Calculated properties

GaAs (gallium arsenide), oxygen atom occupying an arsenic lattice site paired with a tin atom occupying a gallium lattice site (O_As–Sn_Ga), charge +1, spin 1/2, about C3v symmetry, nucleus: O with 3 Ga at 2.02 to 2.03 Å, part of the defect, 2.97 Å from the atom with the most spin
functional: DD-PBE0 on HSE06 geometries
remark: this charge is never the stable one
isotropic hyperfine parameter a for ¹⁷O: -79.3 MHz
uniaxial hyperfine constant b of the oxygen-17 nucleus (A∥ = a + 2b): -10.2 MHz
quadrupolar coupling constant χ of oxygen-17: 6.18 MHz
local spin population from Voronoi analysis: 0.097 electrons

gaseous BF3(OMe2), name: (dimethyl ether)trifluoroboron
functional: binary-encounter-Bethe (BEB) theory on G0W0 levels//ωB97X-D3(BJ)
remark: not checked against measurements
electron energy E_max at peak ionization cross section: 100 eV

HfSiO4 (space group I41/amd), N on O's site next to Si on Hf's site, in its lowest form at each charge
functional: HSE
remark: not checked against measurements
relaxation volume of the defect with charge 0: -10.1 Å3

bond-breaking step H2O* → OH* + hydrogen adatom on molybdenum (110) with a preadsorbed PF3 density of 3.6 nm⁻², A = 1.12 nm²
functional: harmonic transition-state theory on rev-vdW-DF2
remark: this method missed its lab check on clean surfaces' barriers
decadic logarithm of the forward rate coefficient in s⁻¹ at 200 °C: 9.8
decadic logarithm of the forward rate coefficient in s⁻¹ at 300 °C: 10.4
decadic logarithm of the forward rate coefficient in s⁻¹ at 400 °C: 10.8
base-10 logarithm of the per-site reverse rate constant in s⁻¹ at 300 °C and unit coverages: -1.2

bare CoSi2(111) slab whose topmost trilayer is Si–Co–Si, surface Si atom (bonded to 3 Co and 2 Si, and to Cl of the adsorbate; level with the adsorbate-free surface's top heavy atom) beside reacted SnCl4 (split into Cl2Sn (on Co and Si) and 2 × Cl (on Co and Si)), at a coverage of 0.91/nm²
functional: r2SCAN on r2SCAN+rVV10 geometries
remark: other products may be lower
ground-state partial charge on Si from Bader analysis: 0.85 e
net Bader charge of the core-ionized silicon atom, core-hole charge included: -0.06 e

the gas-phase abstraction Rh(EtCp)(cod) + H → Rh(cyclo[CH2CH2CHCHCH2CHCHCH])(EtCp) + H2, cod: 1,5-cyclooctadiene
functional: ωB97X-D3(BJ)
length of the new H-H bond in the second product: 0.76 Å
Mayer bond order of the new H-H bond in the second product: 1.00

reaction Rh(EtCp)(cod)* → Rh(cod)* + (EtCp)* on Rh(111) precovered with 5.7 NH per nm², 1.57 nm² cell, cod: 1,5-cyclooctadiene
functional: harmonic transition-state theory on rev-vdW-DF2
remark: this method missed its lab check on clean surfaces' barriers; any barrier to entering the layer is left out; the saddle is mainly another motion than the bond's breaking; may be too fast, as any rise to the separated fragments isn't counted
base-10 logarithm of the reaction probability per incident gas molecule at 300 °C, if not blocked by the layer: -6.6

Ga-doped MgZnO2 (Pmc2₁), 6.25% Ga_Zn, 1.3×10²¹ cm⁻³, atomically ordered alloy, neutral dopants on a regular lattice, r2SCAN cell of the dopant-free crystal, SOC off
functional: r²SCAN
remark: not checked against measurements
root-mean-square matrix element for electron scattering by dopants, multiplied by the cell volume, at wavevector transfer 0.74 Å⁻¹ and 1.26 eV from the band edge: 48 eV Å³

hydroxylated m-ZrO2(-111) slab with 4.5 bridge-bonded OH per nm² of surface, C atom (in C12H29N3Ta; bonded to N and 3 C) of the adsorbed product of the step O-H* + Ta(NtBu)(NEt2)3 → O-Ta(NtBu)(NEt2)2* + HNEt2, at a coverage of 0.75/nm²
functional: r2SCAN ΔSCF on r2SCAN+rVV10 geometries
remark: its lab check passed, but had no case like this; the product may have lower forms
C 1s core ionization energy (relative to the vacuum level of the surface with no adsorbate, calibrated using one experimental peak): 290.29 eV

amorphous TiO2, reaction Ti-O + CH3OH → Ti-OCH3 + H-O of one molecule with one Ti-O bond, at one 2.08 Å bond picked for a low transition state, with the attacked Ti bonded to 5 O, and the leaving O to 2 Ti at an angle of 143° to the bond
functional: r2SCAN+rVV10
remark: barely checked against measurements; a learned potential made the glass; other bonds change too; probably about 0.2 eV too low, to judge by coupled cluster on molecules; the search is unsure in glasses with a metal; the attacked bond doesn't fully break
TS energy (relative to the isolated molecule and bare glass): 0.05 eV
reaction barrier measured from the molecule's most stable state beside the bond: 0.21 eV

Hf-O bond-breaking step in wet etching of HfO2 (modeled by the Hf(OH)3-OHf(OH)3 cluster) by liquid water, hydrolytic cleavage in neat water with 4 additional explicit waters
functional: ωB97M-V/SMD//B3LYP-D4
remark: this method missed its lab check; includes the metal's uptake of water; the metal may hold too few waters; forms with a further bridge, which can be much lower, were left out
electronic complexation energy (reactant complex minus separated reactants): -192.4 kJ/mol
classical barrier height for Hf–O bond rupture relative to separated reactants: -141.0 kJ/mol
E_el(product complex) − E_el(separated reactants): -158.8 kJ/mol

Si vacancy with added 2 H near the interface of pseudomorphic Si0.75Ge0.25 on Si(001), 3.4 Å deep in Si0.75Ge0.25, measured from interface 1
functional: TASK
remark: one site in one model; the same calculation in HSE06 missed its lab check
E(0/-1) − E_V, with E_V of Si0.75Ge0.25: 0.64 eV

Pt_3 cluster on Si(100)-(2×1) with H on both dimer atoms, one apiece, most stable structure found, including reactions with the surface
functional: GGA-PBEsol
remark: the same calculation in r2SCAN+rVV10 missed its lab check; an atom lies within the surface; it reacts with the surface, and a lower structure may well be missing
energy per atom to break the cluster up completely into isolated adatoms on the surface: 0.27 eV
formation energy per metal atom (reference: bulk metal): 0.19 eV

monoclinic hafnium oxide (space group P2_1/c, monoclinic), scandium atom occupying a hafnium lattice site paired with a tungsten atom occupying a hafnium lattice site (Sc_Hf–W_Hf), charge-state-specific ground-state geometry
functional: r²SCAN
remark: not checked against measurements
relaxation volume of the defect with charge 0: -4.1 Å3

clean (0001) facet of α-phase Al2O3, ordered monolayer of the carboxylic acid C12H25NO2 (R-COOH → RCOO* + H*, R = 11-aminoundecyl, H* on a surface anion), 2.56 molecules per square nanometre, with 1 in the computational cell
functional: rev-vdW-DF2
remark: this kind of calculation missed its lab check
z_max(molecules) − z_max(uncoated surface), excluding H atoms: 10.3 Å

amorphous InGaZnO_x (In/Ga/Zn molar ratio 2/1/3), O atom (bonded to 2 In and 1 Zn; 3.45 Å from the defect) at interstitial H (charge +1; as a hydroxyl; nearest metals In at 2.6 Å, Ga at 2.6 Å, In at 2.7 Å, In at 3.1 Å and In at 3.2 Å)
functional: LAK on r2SCAN geometries
remark: such values missed their lab check; a learned potential made the glass; includes a lasting rearrangement of the glass
¹⁷O QCC (C_Q): 5.22 MHz